First-principles data

formula & space group & theory & transverse elastic wave velocity in the polycrystal [km s⁻¹] & Debye temperature (elastic) [K] \\
\hline
LaYGaSn & Amm2 & HSE & 2.597 & 281.9 \\
SnZn$_4$Te$_2$Se$_3$ & Cm & GGA-PBEsol & 1.667 & 187.8 \\
In$_5$As$_4$P & Imm2 & GFN1-xTB (tight binding) & 1.706 & 189.2 \\
AlPOTe$_2$Se & P1 & MACE-MPA-0 (machine-learned potential) & 1.718 & 187.4 \\
HgIn2PbCl4 & C2/m & GGA-PBEsol & 1.196 & 130.8 \\
Sc$_2$Zr$_2$FeRuCo$_2$ & I4mm & HISS & 3.668 & 482.6 \\
ScCdGaAl & Pmmm & GGA-PBEsol & 3.087 & 388.6 \\
Zr$_3$Mn$_3$Co$_3$Si$_2$Ge & Imm2 & GGA-PBEsol & 3.469 & 491.3 \\